Computed values

MgO (Fm-3m), in tension along [111], other stresses relaxed
functional: r2SCAN meta-GGA
tensile stress (true) at 15% extension: 48.1 GPa